Computed values

Task: estimate the PET-OMAD-S (machine-learned potential) result for IrRu₃W₄ in Fmm2.
Answer: B0 314 GPa

Q: What does DFT-PBEsol give for Pd₄TaMg₃ in P4/mmm?
A: The B0 is 126 GPa.